Calculated properties

According to r2SCAN+U, Na2Ni3O5 in P-1 has a compression modulus of 139 GPa.